DFT results

Within DFT-r2SCAN, an O atom (of a hydroxyl; neighbours Zn at 2.06 Å (which has 4 O), In at 2.28 Å (6 O), In at 2.29 Å (6 O); H at 0.972 Å; 0.97 Å from the defect) at interstitial H (charge +1; as a hydroxyl; nearest metals Zn at 2.5 Å, In at 2.6 Å, In at 2.6 Å, Zn at 2.6 Å and Zn at 2.9 Å) in a-InZnO (In:Zn = 1:1) (remark: not checked against measurements; a learned potential made the glass; includes a lasting rearrangement of the glass; without the cell's charged background, about 0.2 eV higher per unit of positive charge; with the core hole its sign may differ) is found to have an initial-state O 1s binding-energy shift (relative to its element's mean in the defect-free film) of 0.92 eV and an initial-state O 1s binding-energy shift (relative to the same atom without the defect) of 1.16 eV.
the splitting of CH2C(CH2)NCH* into CH2C(CH2)N* and CH* on the CoSi2(111) surface with silicon as the outermost layer was studied in r2SCAN+rVV10//rev-vdW-DF2 (remark: the same calculation in rev-vdW-DF2 missed its lab check), where its activation barrier from the adsorbed reactant equals 0.89 eV.
Interstitial Cl in W in Im-3m, No. 229 (lowest-energy site, Cl coordinated by 4 W) was studied in DFT-r2SCAN, where its Bader charge of Cl equals -1.05 e and its Bader volume of Cl equals 12.3 Å³.
Within DFT-r2SCAN, the Σ59 (553)[1-10] symmetric tilt grain boundary in fcc Au (remark: not checked against measurements) is found to have a work of separation of 1.50 J/m².
Within DFT-PBEsol, the band of the Mo-F stretch of F bonded to Mo (mixed with the bend of OH bonded to two Al; the lower in wavenumber of 2 such; one mode per cell) at the reacting site before the step O-H* + O-MoF5* → (O)2MoF4* + HF (earlier: MoF6 binds at O-H and loses F as HF) on hydroxylated α-Al2O3(0001) slab bearing 15.3 bridging OH per square nanometer of surface (cell covering 1.4 square nanometres) (remark: not checked against measurements; less sure, as it couples to atoms that were held) is found to have an infrared intensity (per cell, field normal to the surface) of 10 km/mol.
the gas-phase reaction HfCp2Cl2 + SiF(OH)(OSiH3)2 → Hf(OSiF(OSiH3)2)Cp2Cl + HCl (second reactant: a molecular model of a silanol beside a fluoride; surface modeled: silica) was studied in ωB97X-D3(BJ), where its reaction entropy at 298 K and 1 bar equals -73.8 J/(mol K) and its zero-point contribution to the reaction enthalpy equals -8.0 kJ/mol.
V_Si in free-standing monolayer WSi2N4 was studied in DFT-HSE06 (remark: depends on the cell's size; not checked against measurements), where its formation energy when neutral (from diamond-structure Si) equals 10.20 eV.
Within one-shot HSE06 on r2SCAN+rVV10 orbitals and geometries, a polar o-phase (Pca21) Hf0.5Zr0.5O2 (101) film with 8 layers of metal ions and vacuum on both sides (c-axis polarization, plane-by-plane Hf/Zr alternation, top and bottom each with 1 NH in place of O per 37 Å² cell) (remark: not checked against measurements; sensitive to the arrangement of H; the k-mesh can miss a band edge) is found to have an ionisation energy (polarization's positive face) of 5.38 eV, an ionisation energy (polarization's negative face) of 6.98 eV, an electron affinity (polarization's positive face) of 1.34 eV, an electron affinity (polarization's negative face) of 2.94 eV and a calculated band gap (counting any surface states) of 4.04 eV.